Zn6Ni23FeO30 (Cm) by r²SCANh => band gap by r2SCANh 1.71 eV
ZnNiF6 (R-3) by r²SCANh => band gap by r2SCANh 3.11 eV, excess of the least direct gap over the band gap by r2SCANh 0.00 eV